DFT results

N vacancy with added Cl near the interface of SiO2 on Si3N4, a-SiO2 side of interface 1, d = 1.1 Å; TASK (remark: one site in one model; shallow levels aren't counted); stable charge state at the VBM of amorphous Si3N4: 2 e